DFT (r2SCAN) predicts that the (001) MgCu2GeTe4 surface (space group #121) has an ionization potential (IP) of 4.90 eV.
DFT (r2SCAN) predicts that the (20-1) Sc3BiS6 surface (space group #11) has an ionization potential (IP) of 5.42 eV.
DFT (r2SCAN) gives the (0001) LiInC2O6 surface (space group #148) an ionization potential (IP) of 6.28 eV.
DFT (r2SCAN) predicts that the (113) W2Sr3O9 surface (space group #15) has an ionization potential (IP) of 6.90 eV.